Task: estimate the r²SCAN result for the Hf7PdO16 (221) surface in Cc (remark: may be polar).
Answer: surface energy per unit area 1.37 J m-2